{"formula": "Mg2IrCuO6", "sg": "R3", "case": "neutral point defect V_Mg (site 1 of 2), 40-atom supercell, referenced to the pure elements", "xc": "rev-vdW-DF2", "remark": "doubtful: it includes the strain energy of another functional's geometry", "energy of formation [eV]": 6.32}
{"formula": "SrO3", "sg": "Aea2", "case": "(100) surface, 14.7 Å film", "xc": "hybrid DFT (HSE06)", "conduction band minimum below the vacuum level [eV]": 0.80}
{"formula": "Mo2CuAl9", "sg": "P312", "xc": "DFT (r2SCAN)", "near-Fermi-level density of states (DOS, window half-width ≈ 0.4 eV) [states/eV per atom]": 0.457}
{"formula": "MnReAu2Ga4", "sg": "C2/m", "xc": "MACE-MPA-0 (machine-learned potential)", "highest Γ-point phonon frequency of the simulation cell [cm-1]": 214.3, "alloy formation enthalpy from the Pmma parent compounds MnAuGa2 and ReAuGa2 [meV/atom]": -14.16}
{"formula": "Ni3Sn2Sb2 (010)", "sg": "Cm", "case": "6.0 Å thin film", "xc": "GAM", "remark": "doubtful: it includes the strain energy of another functional's geometry", "surface formation energy [J/m2]": 0.76}
{"formula": "BaCaZnSb2", "sg": "Cmc21", "xc": "hybrid DFT (HSE06)", "calculated largest gap near E_F [eV]": 0.566, "calculated E_LUMO − E_HOMO [eV]": 0.566}
{"formula": "IrNi", "sg": "I41/amd", "case": "(100) surface, 5.4 Å film", "xc": "DFT (PBEsol)", "near-Fermi-level density of states (DOS, window half-width ≈ 0.2 eV) [states/eV per atom]": 1.676}
{"formula": "Mg3Zn4O7", "sg": "Imm2", "case": "point defect N_O (site 4 of 4), 1/14 substitution", "xc": "MS1", "remark": "doubtful", "calculated largest gap near E_F [eV]": 0.680}
{"formula": "ScHf4Zn5", "sg": "P4/mmm", "case": "(110) surface, 9.2 Å film", "xc": "r²SCAN+SOC", "near-Fermi-level density of states (DOS, window half-width ≈ 0.2 eV) [states/eV per atom]": 0.800}
{"formula": "L10 manganese aluminum", "case": "point defect Ge_Al, 1/16 substitution", "xc": "DFT (r2SCAN)", "unit cell dimension a [Å]": 2.702, "lattice parameter c [Å]": 3.685, "⟨d⟩ from the doped site to its 12 NNs [Å]": 2.671}
{"formula": "ScTaC2", "sg": "Pmmn", "xc": "DFT (r2SCAN)", "near-Fermi-level density of states (DOS, window half-width ≈ 0.4 eV) [states/eV per atom]": 0.134}
{"formula": "Hf2Zr2C3", "sg": "P-1", "xc": "MACE-MPA-0 (machine-learned potential)", "remark": "without LO-TO splitting", "highest optical phonon frequency at Γ [cm-1]": 597}
{"formula": "SrAu3In3", "sg": "Pmmn", "xc": "SCAN+rVV10", "remark": "doubtful", "near-Fermi-level density of states (DOS, window half-width ≈ 0.4 eV) [states/eV per atom]": 0.361}
{"formula": "ordered Cs2Te1.5Se1.5", "sg": "P1", "xc": "WC", "remark": "doubtful: it includes the strain energy of another functional's geometry", "alloy formation enthalpy from the Cmc21 parent compounds Cs2Te3 and Cs2Se3 [meV/atom]": -35.12}
{"formula": "Cs2TcBr4I2 (100)", "sg": "I4/mmm", "case": "15.5 Å thin film", "xc": "r²SCAN+SOC", "workfunction [eV]": 5.53}
{"formula": "Cr4Ru", "case": "(100) surface slab, around 10 Å thick, {210} surface in the parent cubic setting, substitutional W on the outermost Cr sites", "xc": "DFT-LDA", "workfunction [eV]": 4.60}
{"formula": "TiNiCuZn", "sg": "F-43m", "xc": "MVS", "near-Fermi-level density of states (DOS, window half-width ≈ 0.4 eV) [states/eV per atom]": 0.693}
{"formula": "BaCaIr2O8", "sg": "C2", "xc": "DFT (r2SCAN)", "volume [Å³ per atom]": 15.5}
{"formula": "NaAg2Cl3 (100)", "sg": "I4/mmm", "case": "3.9 Å thin film", "xc": "hybrid DFT (HSE06)", "surface formation energy [J/m2]": 0.23}
{"formula": "Tl2MnSiSe4", "sg": "I-42m", "xc": "DFT (PBEsol)", "remark": "not the ground state", "magnetization M [μB/atom]": 0.62}
{"formula": "LaCuS2 (11-20)", "sg": "P3m1", "case": "8.1 Å thin film", "xc": "DFT-LDA", "conduction band minimum below the vacuum level [eV]": 2.66}
{"formula": "Zr3Nb4N7", "sg": "Cm", "case": "neutral N vacancy (site 7 of 7), 42-atom cell", "xc": "DFT (PBEsol)", "remark": "doubtful: the cell isn't fully relaxed", "near-Fermi-level density of states (DOS, window half-width ≈ 0.4 eV) [states/eV per atom]": 0.345}
{"formula": "W3B2", "sg": "P4/mbm", "case": "neutral W vacancy (4-fold site), 30-atom cell, W-rich", "xc": "MS0", "remark": "doubtful: it includes the strain energy of another functional's geometry", "energy of formation [eV]": 1.24}
{"formula": "La2YNi (110)", "sg": "P4mm", "case": "4.9 Å thin film", "xc": "DFT (PBEsol)", "workfunction [eV]": 2.78}
{"formula": "CdZn5S2Se4", "sg": "P1", "xc": "DD-RSH-CAM", "calculated largest gap near E_F [eV]": 2.812, "calculated E_LUMO − E_HOMO [eV]": 2.812}
{"formula": "Hg2Zn2S3Se (010)", "sg": "Cm", "case": "10.0 Å thin film", "xc": "hybrid DFT (HSE06)", "calculated E_g (direct) [eV]": 2.191}
{"formula": "Ta3W2Mo", "sg": "Cmmm", "xc": "SevenNet-0 (machine-learned potential)", "Voigt–Reuss–Hill shear modulus [GPa]": 44.67, "Young's modulus E in the Hill approximation [GPa]": 126.3, "ν_H": 0.414}
{"formula": "Cd3Zn2Se3S2", "sg": "Cm", "xc": "Stillinger-Weber (force field)", "volume [Å³ per atom]": 24.5}
{"formula": "mercuric sulfide (HgS)", "sg": "P42/mnm", "case": "neutral point defect V_Hg, Hg-rich environment, 32 atoms per supercell", "xc": "r²SCAN+D4", "remark": "doubtful: it includes the strain energy of another functional's geometry", "energy of formation [eV]": 2.66}
{"formula": "Ag3CuIn3", "sg": "P63/mmc", "case": "(10-10) surface, 14.4 Å film", "xc": "rev-vdW-DF2", "remark": "doubtful: it includes the strain energy of another functional's geometry", "surface formation energy [J/m2]": 0.68}
{"formula": "Ag4In4Te7Se", "sg": "P1", "xc": "DFT (r2SCAN)", "volume [Å³ per atom]": 33.5}
{"formula": "MgHgS2", "sg": "Pmc21", "case": "neutral S vacancy (site 2 of 2), 32-atom cell, from the pure elements", "xc": "BEEF-vdW", "remark": "doubtful: it includes the strain energy of another functional's geometry", "energy of formation [eV]": 1.89}